Calculated properties

compound  case  functional  remark  E_t − E_v (0/-2), a-InGaZn4O7 [eV]
interstitial O near the interface of amorphous HfO2 on amorphous InGaZn4O7  0.1 Å into the amorphous InGaZn4O7 from interface 2, bonded to 2 O at charge +2, bonded to 1 Ga + 1 Hf + 1 Zn at charge -2  HISS  one site in one model; not converged with the cell's size; the same calculation in HSE06 missed its lab check  2.28